Computed values

SnCd3Te4 in I-42m was studied in mBJ, where its calculated widest gap near the Fermi level equals 1.275 eV and its calculated gap between filled and empty levels equals 1.275 eV. Rh4Ta in I4/mmm was studied in rMS-RPBEl, where its calculated band gap equals 0.00 eV.